| crystal | space group | system | method | remark | minimum site-exchange energy of two unlike atoms [eV] |
|---|---|---|---|---|---|
| YCo | P6₃/mmc, #194 | - | r2SCAN | another defect is cheaper | 3.94 |
| BaIr2P2 | P3221 | elements: metals | r2SCAN | another defect is cheaper | 7.65 |
| La₃Fe₂Sb₆ | P2₁/m, #11 | elements: metals | r2SCAN | another defect is cheaper | 2.68 |
| KCdAs | Pnma, #62 | elements: metals | r²SCAN+rVV10 | - | 2.07 |
| TlRhGeSeS₃ | R3̄, #148 | elements: metals | r2SCAN | - | 1.84 |
| Sm₃Ni₃Sb₄ | I4̄3d, #220 | - | r2SCAN | - | 3.28 |
| K₂ZnHfSeS₃ | Cm, #8 | elements: metals | r2SCAN | - | 1.86 |
| In₄As₃S | I4̄2m, #121 | - | r²SCAN+rVV10 | - | 0.66 |
| CsY₂CuSe₄ | Cmcm, #63 | elements: metals | HSE06 | another defect is cheaper | 2.27 |
| Heusler Co₂FeSn | - | elements: metals | r2SCAN | - | 0.90 |
| Sc₂GeO₅ | Pnnm, #58 | elements: metals | HSE06 | - | 1.40 |
| Cu₂SiSe₃ | Imm2, #44 | elements: metals | r2SCAN | - | 1.46 |
| PaCo₃ | P6₃/mmc, #194 | elements: metals | r2SCAN | - | 2.67 |
| Ta4FeSiB2 | I4/mcm | elements: metals | r2SCAN | - | 1.46 |
| KGaTe2 | I4/mcm | elements: metals | r2SCAN | - | 3.15 |
| K₂Cu₂ThS₄ | C2/m, #12 | elements: metals | HSE06 | - | 2.42 |
| In2AlN3 | Cmc21 | - | r2SCAN | - | 0.69 |
| CsTaTeO6 | P4122 | elements: metals | PBEsol | - | 0.20 |
| half-Heusler yttrium platinum antimonide | - | elements: metals | r2SCAN | another defect is cheaper | 5.54 |
| half-Heusler NbCoSb | - | - | r2SCAN | - | 0.21 |
| iridarsenite (iridium diarsenide) | - | elements: metals | r2SCAN | - | 5.14 |
| Cu₂SiTe₃ | Cc, #9 | elements: metals | r2SCAN | another defect is cheaper | 1.28 |
| Heusler Co₂MnSi | Fm3̄m, #225 | elements: metals | r2SCAN | - | 1.25 |
| Ti₅Ge₄ | Pnma, #62 | elements: metals | r2SCAN | - | 4.24 |